At the DFT-PBEsol level, hcp Ca (P63/mmc) shows a transverse speed of sound in a polycrystal of 2.423 km/s and an elastic Debye temperature of 233.4 K. In experiments on Ca (Fm-3m), the transverse speed of sound is 2.49 km/s. In experiments on Ca (fcc, Fm-3m), the Debye temperature is 230 K (298 K, calorimetric).
According to DFT (LDA), LaZnCd (P63/mmc) (remark: doubtful: the cell and its end members may not have kept one structure) has an energy of mixing from LaCd2 and LaZn2 in the P6/mmm structure of 31.59 meV/atom.
At the DFT-r2SCAN level, CdHg3Zn2Se6 (P1) shows an energy of formation of -0.5 eV per atom.
At the HSE12s level, Ni5Al3 (Cmmm) (+3% equibiaxial strain in (010)) shows a lowest optical phonon at the zone centre (negative if imaginary) of 108.6 cm⁻¹.
At the r²SCAN+D3(BJ) level, HfVBr6 (P-31m) shows a lattice constant a of 6.628 Å, a lattice constant c of 6.339 Å, a density of 4.881 g/cm³ and a mean distance to the nearest neighbour of 2.615 Å.
According to AM05, Co3Al (Fm-3m) has a density of states within about 0.2 eV of the Fermi level of 1.339 states/eV per atom, a mean Fermi velocity of 1.896 10⁵ m/s, a spin polarisation near the Fermi level of -65.59 % and a largest spin moment on one atom of 1.613 μB.
According to DFT-PBEsol, MgZnO2 (P4/mmm) (uniaxially strained by -3% along [110]) has an energy relative to the unstrained cell of 6.172 meV/atom and a uniaxial stress, positive in tension of -7.046 GPa.
At the HISS level, Sn2Ge5Si (P3m1) (uniaxially strained by +1.5% along [0001]) shows a calculated band gap of 0.0 eV.
According to DFT-PBEsol, Hg2SnGeP4 (I-4) has a lowest optical phonon at the zone centre (negative if imaginary) of 37.77 cm⁻¹.
According to DFT (LDA), IrPt3Sn8 (Pm-3m) (remark: doubtful) has a density of states within about 0.4 eV of the Fermi level of 0.399 states/eV per atom.
According to DFT-r2SCAN, MgZrFe4 (F-43m) has a density of states within about 0.2 eV of the Fermi level of 0.929 states/eV per atom, a spin polarisation near the Fermi level of -65.34 % and a largest spin moment on one atom of 2.482 μB.
At the DFT-r2SCAN level, CsRb3Te2 (P-4m2) shows an energy of formation of -1.2 eV per atom.
According to optPBE-vdW, Hf2S (P63/mmc) has a lowest optical phonon at the zone centre (negative if imaginary) of 75.58 cm⁻¹.
At the optB88-vdW level, ScAuO2 (P6_3/mmc) (+0.5% equibiaxial strain in (0001)) shows a calculated smallest direct gap of 2.028 eV.
At the r²SCAN+SOC level, In3B2NAs4 (R3m) shows a density of states within about 0.2 eV of the Fermi level of 0.120 states/eV per atom.
At the rev-vdW-DF2 level, fluorite-type strontium chloride (Fm-3m) (uniaxially strained by -2.4% along [110]) shows a lowest optical phonon at the zone centre (negative if imaginary) of 136.4 cm⁻¹.
At the HSE06+D3(BJ) level, Y2H2SeS3 (Pm) (uniaxially strained by -0.75% along [010]) shows a calculated band gap of 2.7 eV.
At the Stillinger-Weber (force field) level, CdZn4S4Te (R3m) (remark: without LO-TO splitting) shows a top optical phonon of 447 cm⁻¹.
At the EV93 level, Pb3Sc4O9 (R-3) shows a calculated smallest direct gap of 2.743 eV.
According to AM05, TaIrSn (F-43m) has a hole mass (harmonic mean over directions) of 0.704 m_e.
At the DFT-HSE06 level, Au3Ag3Sn2 (P-6m2) shows a volume of 19 Å³ per atom.
According to HISS, FeIr2Cd3 (P4/mmm) (remark: not the ground state) has a density of states within about 0.2 eV of the Fermi level of 0.199 states/eV per atom, a spin polarisation near the Fermi level of 5.83 % and a largest spin moment on one atom of 3.478 μB.
According to r²SCAN-L, Sc2TeSe (P-6m2) has a calculated band gap of 0.0 eV.
At the RS-DDH+SOC level, Cu2AlGaS4 (I-4) shows a calculated smallest direct gap of 2.582 eV.
According to PET-OMat-S (machine-learned potential), tetragonal silicon disulfide (I-42d) (uniaxially strained by +1% along [100], zero transverse strain) has a lowest optical phonon at the zone centre (negative if imaginary) of 105.8 cm⁻¹.
At the MACE-MPA-0 (machine-learned potential) level, Hf4SnC2As (P-6m2) shows a volume of 17 Å³ per atom.
According to r²SCAN+D3(BJ), W2Mo2Se7S (P1) has an energy of formation of -0.7 eV per atom.
At the DFT-PBEsol level, B20 chromium monosilicide shows a density of states within about 0.2 eV of the Fermi level of 1.048 states/eV per atom.
According to DFT-HSE06, TaNi2In (Fm-3m) (remark: without LO-TO splitting) has a top optical phonon of 196 cm⁻¹.
At the DFT-PBEsol level, Sr2AgHg (Amm2) shows a lowest optical phonon at the zone centre (negative if imaginary) of 62.95 cm⁻¹.
According to DFT-r2SCAN, InAl2N2P (Cm) has a lattice constant a of 6.037 Å, a lattice constant b of 3.479 Å, a lattice constant c of 8.707 Å, a density of 4.136 g/cm³, a mean distance to the nearest neighbour of 2.049 Å and a mean distance from In to its 4 nearest neighbours of 2.162 Å.
At the B3LYP level, Ca6SnPbNF (F-43m) shows a calculated smallest direct gap of 1.071 eV.